Formula & Symmetry & Case & Theory & Result \\
\hline
Ru2ZrSn & Fm-3m & temperature: 300 & Boltzmann equation in r2SCAN+rVV10 & mean width of the phonons, as a share of their frequency, at 300 K by the Boltzmann equation in r2SCAN 0.21 %; share of the lattice thermal conductivity that is tunnelling between modes at 300 K by the Boltzmann equation in r2SCAN 0.84 % \\
IrRu3Sn6LaTe6 & R3 & - & r2SCAN & formation energy -0.39 eV/atom \\
PtNiCo & Imm2 & - & r2SCAN & largest atomic moment 2.12 μB; magnetisation 0.97 T; size of the spin polarisation at Fermi level 59 %; lead of parallel spins over the best other order 97 meV per magnetic atom \\
Cd2Ge3TeS5(010) slab & Cc & - & r2SCAN & surface energy 0.16 J/m2 \\
Cu5NaCs2Se6 & P-4m2 & - & r2SCAN & width of the clear window above the lowest plasmon 0.00 eV; width of the hyperbolic range of photon energy 0.00 eV; chroma C* 32; lightness L* 35; redness a* 31; yellowness b* -5 \\
NbSc2C3 & Immm & spin-orbit: if heavy & r2SCAN & logarithmic mean energy of the phonons that couple 35.7 meV; London penetration depth without defects in r2SCAN, with any correction for spin-orbit coupling 49 nm; coherence length without defects in r2SCAN, with any correction for spin-orbit coupling 647 nm; spread of the superconducting gap over the Fermi surface in r2SCAN, with any correction for spin-orbit coupling 115 %; product of λ and the phonons' mean square energy in r2SCAN, with any correction for spin-orbit coupling 878 meV² \\
NpNaSbO6 & P312 & - & r2SCAN & bulk modulus 58 GPa \\
LaGeAsO6 & P312 & - & r2SCAN & net magnetic moment 0.00 μB/atom \\
CdBr & P63/mmc & temperature: 300 & r2SCAN+rVV10 & lattice thermal conductivity along c at 300 K by the Boltzmann equation in r2SCAN 0.65 W/(m K) \\
TmPO4 & I4_1/amd & temperature: 300 & Boltzmann equation in PET-OMat, on a structure that the potential relaxed and DFT didn't & share of the lattice thermal conductivity that is tunnelling between modes at 300 K by the Boltzmann equation in a learned potential 2.02 %; share of the heat-carrying phonons' scattering that is by four-phonon collisions at 300 K by the Boltzmann equation in a learned potential 5.3 %; free path beyond which half of the heat is carried at 300 K by the Boltzmann equation in a learned potential 63.1 nm; lattice thermal conductivity along a at 300 K by the Boltzmann equation in a learned potential 10.34 W/(m K); lattice thermal conductivity along b at 300 K by the Boltzmann equation in a learned potential 10.34 W/(m K); lattice thermal conductivity along c at 300 K by the Boltzmann equation in a learned potential 17.16 W/(m K) \\
BiMgCdAlTe2 & P63mc & - & G0W0@r2SCAN (with r2SCAN's spin-orbit coupling added) & theoretical least direct gap by G0W0 with spin-orbit coupling 0.73 eV; theoretical excess of the least direct gap over the band gap by G0W0 with spin-orbit coupling 0.00 eV \\
orthorhombic TiY2O5 & Pnma & - & HSE06 & theoretical band gap 5.19 eV \\